Calculated properties

r²SCAN gives ScRhGa5 in P4/mmm a states at the Fermi level of 0.26 per eV per atom.